First-principles data

| Crystal | Case | Functional | Remark | ΔG(separated reactants → reactant complex) at 25 °C [kJ/mol] | Gibbs energy of the transition state relative to the separated reactants (2 Si-O bonds form, Si-Si breaks, O-Cl breaks and 2 H transfers, 25 °C) [kJ/mol] | ΔG of the product complex vs. separated reactants (25 °C) [kJ/mol] |
|---|---|---|---|---|---|---|
| the aqueous oxidation of the Si-Si bond of Si(SiH3)2(OH)-SiH3 (a cluster model of silicon) by HOCl | 3 further explicit waters, etchant at 1 mol/L, one-step oxidation | PBE0-D3(BJ)/SMD//B3LYP-D4 | this method missed its lab check | 17.9 | 66.7 | -418.1 |